Simulation summary

r²SCAN run on Nb2Mn3Ni(10-10) surface [P6_3/mmc], terminated by Mn over 2 Nb finished: electron work function = 4.0 eV
r²SCAN run on Ta3Ga2 [P4/mbm], (100) surface, ending in half a plane of Ta over Ga finished: electron work function = 4.1 eV
r²SCAN run on Ir4Ge5(104) surface [P-4c2], terminated by Ge over Ge and Ge finished: electron work function = 4.8 eV
r²SCAN run on Y2MgSi2(100) surface [P4/mbm], terminated by Si over Y finished: electron work function = 3.8 eV
r²SCAN run on Sr2PdAuIn4 [Amm2], (001) surface, ending in Sr over 2 In and Au finished: electron work function = 2.7 eV
r²SCAN run on TiTaGe2Sb2(001) surface [P4mm], terminated by Sb over Ti finished: electron work function = 4.8 eV
r²SCAN run on Mn2VGa(100) surface [Fm-3m], terminated by 2 Mn over VGa finished: electron work function = 3.6 eV
r²SCAN run on TiPdGe(210) surface [Pnma], terminated by Ge over Ti finished: electron work function = 4.6 eV
r²SCAN run on YScZn2Sn2(10-10) surface [P6_3/mmc], terminated by ZnSn over YSc finished: electron work function = 4.5 eV
r²SCAN run on ZnPt3O6(001) surface [Cmmm], terminated by half a plane of Pt2O2 over ZnPtO4 finished: electron work function = 6.4 eV
r²SCAN run on niobium gallium carbide MAX phase(10-11) surface [P6_3/mmc], terminated by half a plane of C over Ga finished: electron work function = 4.3 eV
r²SCAN run on Sr3TiRuO7(101) surface [I4mm], terminated by Sr over O, Sr, O and RuO finished: electron work function = 2.0 eV
r²SCAN run on Ca9Sn3N2 [P-3m1], (10-11) surface, ending in Ca6N2 over Ca finished: electron work function = 2.8 eV
r²SCAN run on TaNb2Ir [P42/mmc], (100) surface, ending in half a plane of Nb over Nb2Ir finished: electron work function = 4.1 eV
r²SCAN run on MnCo3Ga2(001) surface [Cmmm], terminated by half a plane of Co over MnGa2 finished: electron work function = 4.1 eV
r²SCAN run on CsCl-type ScAu(110) surface, terminated by ScAu over ScAu finished: electron work function = 3.7 eV